formula	symmetry	case	theory	remark	surface formation energy [J/m2]
AuCaSi	P-6m2	(0001) slab	r2SCAN	-	1.04
UBaO4	I4_1/a	(1 1 0) slab	r²SCAN+rVV10	perhaps lowered by a distortion	0.36